Computed values

Q: What does LDA give for Rb2O [No. 164] (remark: doubtful: it includes the strain energy of another functional's geometry)?
A: The relative total energy (Fm-3m phase taken as zero) is 55.57 meV/atom.

Task: estimate the LDA (VWN) result for Cu3Al [P63/mmc] (remark: doubtful: it includes the strain energy of another functional's geometry).
Answer: relative total energy (Fm-3m phase taken as zero) -23.42 meV/atom